{"formula": "Pb2SnSeTe2", "sg": "P3m1, no. 156", "xc": "DFT (PBEsol)", "K_0 [GPa]": 48}
{"formula": "YNiAl4Ge2", "sg": "R-3m, no. 166", "xc": "DFT (PBEsol)", "K_0 [GPa]": 93}
{"formula": "Sr2Zn3", "sg": "Cmce, no. 64", "xc": "DFT (PBEsol)", "K_0 [GPa]": 36}
{"formula": "Fe4CoNiSn6", "sg": "Immm", "xc": "PET-OMat-S (machine-learned potential)", "K_0 [GPa]": 91}
{"formula": "La3NTe3", "sg": "C2/m", "xc": "SevenNet-l3i5+D3(BJ) (machine-learned potential)", "remark": "doubtful: the cell is unstable against strain in DFT", "K_0 [GPa]": 51}
{"formula": "YMnGe", "sg": "P4/nmm", "xc": "MACE-MPA-0 (machine-learned potential)", "K_0 [GPa]": 70}
{"formula": "Ta4CoSi", "sg": "P4/mcc, no. 124", "xc": "SevenNet-l3i5 (machine-learned potential)", "K_0 [GPa]": 192}
{"formula": "BeZn3SeTe3", "sg": "Cm, no. 8", "xc": "HSE06 hybrid DFT", "K_0 [GPa]": 53}